Calculated properties

P-3m1 HfSe2(0001) on Fd-3m Si(100), fit 3 was studied in r2SCAN+rVV10, where its work per unit area to separate the interface into two free surfaces equals 0.365 J/m2, its shortest nearest-neighbor distance across the interface equals 2.53 Å and its interface dipole (ID) equals 0.158 eV.